First-principles data

Within r²SCAN, YRhGa in Pnma is found to have a density of states within about 0.4 eV of the Fermi level of 0.560 states/eV per atom.
Pd3Ge4 in R-3m was studied in r²SCAN, where its volume equals 17.4 Å³ per atom.
Within DFT-LDA, a neutral Al vacancy in Ag7Al in P4/mmm (32-atom cell) is found to have a density of states within about 0.4 eV of the Fermi level of 0.293 states/eV per atom.
Within r²SCAN+SOC, Au2Pd3Sn2 in C2/m is found to have a volume of 17.4 Å³ per atom.